First-principles data

- osmium sesquisilicide (Os2Si3) (space group Pbcn, No. 60): GGA-PBEsol theoretical VBM–CBM gap 0.84 eV [measured: band gap 2.3 eV (Ru2Si3 type, orthorhombic, 300 K, direct)]
- Nb-Li compound NbLi (space group Pm-3m, No. 221): GGA-PBE E_f 0.65 eV atom⁻¹
- W-Ta-Pt-Ag compound W3Ta3PtAg (space group Pmmm, No. 47), -2.25% (001) biaxial strain, out-of-plane dimension fixed: GGA-PBEsol N(E) within ~0.2 eV of EF 0.764 states/eV per atom, strain energy Es 31.36 meV per atom, half-trace of the in-plane stress tensor (compression negative) -14.48 GPa
- ZrGeO4 (space group Cmmm): GGA-PBEsol (remark: doubtful) theoretical density 5.663 g/cm³
- HfZr2NbO8 (space group P-4m2): SevenNet-0 (machine-learned potential) wavenumber of the lowest-lying optical phonon at the Brillouin zone centre (negative if imaginary) 13.19 cm-1
- HfSTe, two-dimensional (2D) nanosheet, under an in-plane biaxial strain of +1.5%: GGA-PBE theoretical VBM–CBM gap 0.32 eV
- HfSiN2 (space group P4/mmm, No. 123): WC volume per atom 11.0 Å3/atom
- K4Ag2AsBi (space group Amm2, No. 38): PET-MAD-S 1.6+D3(BJ) (machine-learned potential) compression modulus 21 GPa
- CoNi3Al4 (space group Pm): GGA-PBEsol theoretical density 5.977 g/cm³, nearest-neighbor distance averaged over all atoms 2.406 angstrom, lattice constant a 4.939 angstrom, lattice constant b 3.848 angstrom, unit-cell edge length c 5.265 angstrom, conventional unit cell angle β 107.8 degrees
- Er-Ni-Ag compound ErNi4Ag (space group F-43m, No. 216), -1.5% (001) biaxial strain, out-of-plane dimension fixed: PET-OMat-S (machine-learned potential) strain energy Es 6.434 meV per atom, half-trace of the in-plane stress tensor (compression negative) -5.138 GPa
- ScYO3 (space group P3m1), at 10 GPa: PW91 theoretical VBM–CBM gap 3.83 eV [measured: ScYO3 (amorphous): band gap 6.0 eV (film)]
- PbHgSSe (space group P3m1): GGA-PBEsol theoretical lowest direct bandgap 0.160 eV
- rhenium molybdenum oxide (Re3MoO12) (space group Im-3m, No. 229), in the unit cell of W3MoO12: GGA-PBE theoretical VBM–CBM gap 0.00 eV
- Cd6S3SeTe2 (space group P3m1, No. 156): r2SCAN+D3(BJ) (remark: doubtful: the gap is so narrow that the bands may be inverted) electron effective mass 0.11 m₀
- Fe-Ni compound FeNi7 (space group Cmmm, No. 65), ε_[001] = -1.2%, uniaxial: EAM (force field) strain energy Es 1.093 meV per atom, σ_uniaxial (tensile > 0) -2.752 GPa
- boron subarsenide (B6As) (space group R-3m, No. 166): GGA-PBE E_f -0.17 eV atom⁻¹